Computed values

Compound	Symmetry	Case	Method	Result
La2GaAl2Ge	P-6m2	-	PBEsol+D3	average DOS within approximately ±0.2 eV of the Fermi level 0.444 states/eV per atom
Co$_4$Mn$_3$	I4/mmm	-	r²SCAN	average DOS within approximately ±0.2 eV of the Fermi level 0.877 states/eV per atom; electron spin polarization in an energy window around E$_F$ 29.04 %; highest spin moment of any atom 3.110 μB
Cs2BiSbO4	C2	-	r²SCAN+D3(BJ)	average electron effective mass 0.96 mₑ
B$_2$CdTe$_4$	I422	in the PbB$_2$Te$_4$ lattice	PBEsol	average DOS within approximately ±0.2 eV of the Fermi level 0.166 states/eV per atom